Computed values

formula; symmetry; system; method; result
Cr2MnO8; P-3; -; rVV10; bulk modulus B 29 GPa
Ni3PdZr3P4; Pm; -; HSE06; computed energy band gap 0.00 eV
CoSe2(001) slab; Fd-3m; slab thickness = 11.9 Å; PBEsol; electron work function 5.18 eV
AlGa4Sb5(100) slab; I-4m2; slab thickness = 4.3 Å; HISS; ionization potential 5.51 eV